According to rSCAN, Al<sub>8</sub>As<sub>3</sub>PSb<sub>4</sub> in No. 160 has an average electron effective mass of 0.15 m0. According to r²SCAN+D3(BJ), a 2D form of WSSe in No. 164 (1 layer) has an average electron effective mass of 0.33 m0.